Simulation summary

Nb1 V1 W1 (P-3m1, #164) was studied in DFT (PBEsol), where its density of electronic states g(E) within roughly 0.2 eV on either side of the Fermi level equals 1.089 states/eV per atom.
Ge1 Sb1 Zn1 (P-3m1, #164) was studied in r2SCAN+SOC, where its average volume per atom equals 26.8 Å3/atom.
Ag1 O2 Sr1 (P4/mmm, #123) was studied in DFT-LDA, where its formation enthalpy equals -1.79 eV atom⁻¹.
Within BEEF-vdW, Pb2 S1 Se3 Sn2 (Pmm2, #25) is found to have an average volume per atom of 29.5 Å3/atom.
S6 Sn1 Ta1 Zr1 (P3m1, #156) was studied in HSE12s+SOC, where its calculated bandgap equals 0.00 eV.
Pd5 Ru1 Si4 Ta2 (I4/mmm, #139) was studied in PET-MAD-S 1.6 (machine-learned potential), where its formation enthalpy equals -0.30 eV atom⁻¹.
Within r2SCAN+rVV10, Pb6 S1 Se1 Te4 (P3m1, #156) is found to have an elastic tensor component C13 of 37.40 GPa, an elastic tensor component C33 of 68.83 GPa, an elastic tensor component C44 of 45.77 GPa and a Voigt-Reuss-Hill Poisson ratio ν_VRH of 0.257.
Within r2SCAN meta-GGA, Al1 In1 Mo2 O8 (P-3m1, #164) (remark: without LO-TO splitting) is found to have a highest optical phonon frequency at Γ of 1010 1/cm.
B2PAs (P-4m2) (-0.75% biaxial strain in the (100) plane) was studied in GFN1-xTB (tight binding), where its average volume per atom equals 12.4 Å3/atom.
Within DFT-LDA, Pt2 Sr1 Zr1 (P4/mmm, #123) is found to have a density of electronic states g(E) within roughly 0.2 eV on either side of the Fermi level of 0.540 states/eV per atom and a ⟨v_F⟩ of 4.847 10⁵ m/s.
Within r2SCAN meta-GGA, Be1 Cd1 Se2 (Cm, #8) (-1.5% biaxial strain in the (010) plane) (remark: without LO-TO splitting) is found to have a highest optical phonon frequency at Γ of 513 1/cm.
Within GAM, In6 P1 Sb5 (C222, #21) (+6.75% shear strain between [100] and [010]) (remark: without LO-TO splitting) is found to have a highest optical phonon frequency at Γ of 259 1/cm.